Computed values

H-covered Cu(100) at a coverage of 1.0 H atoms/nm², starting from the clean surface, in-plane supercell area: 1.01 nm2 by r2SCAN+rVV10 (remark: from a provisional projection) -> back-bond strength as mean ICOHP before modification, Cu–Cu bonds that stay intact at surface Cu bonding to 1 added H -0.91 eV, back-bond strength as mean ICOHP after modification, intact Cu–Cu bonds of surface Cu bonded to 1 added H -0.84 eV